| crystal | symmetry | method | density of states within about 0.4 eV of the Fermi level [states/eV per atom] | highest zone-centre vibration of the computed cell [cm⁻¹] |
|---|---|---|---|---|
| CaPd2As2P2 | Immm | BEEF-vdW | 0.261 | 405.6 |
| rock-salt HgO | - | HSE06 | 0.288 | 325.3 |